Calculated properties

La₅Sr₃Li₃O₁₂ (Pm) by r²SCAN -> m*h,b 3.9 m_e, effective mass of holes in the c direction 8.7 m_e, effective mass of holes in the a direction 12 m_e